compound, space group, method, result, measured
vacancy-ordered double perovskite Rb2TiCl6, Fm-3m, DFT (PBEsol), cell length a 9.868 Å; mass per unit volume 2.982 g/cm^3; average nearest-neighbor distance ⟨dNN⟩ 2.595 Å, "a = 9.92 Å (K2PtCl6 type), density 2.92 g/cm³ (298 K)"
Mg2O3Zn, Pmmm, GW (G0W0@PBE), theoretical electronic band gap 4.4 eV, -